Be2Si2As3P (C2) by DD-RSH-CAM with spin-orbit coupling -> calculated band gap 1.58 eV
InZr<sub>3</sub>N<sub>2</sub> (P6<sub>3</sub>/mmc), gap: HSE06 by Meep, on r2SCAN -> mask's difference in best focus between two pitches 5.6 nm, contrast of the mask's dense lines 97.0 %
LaPd<sub>2</sub>GeSb (P4/nmm) by r2SCAN+rVV10 -> net magnetic moment 0.00 μB/atom
ordered Hf<sub>0.875</sub>Ti<sub>0.125</sub>O<sub>2</sub> (P1) by crystal optics for second-harmonic generation (r2SCAN's bands, shifted to HSE06's gap) -> shortest phase-matched harmonic 453 nm, birefringence at 1064 nm 0.053, walk-off of the best phase-matched direction at 1064 nm 0.4 degrees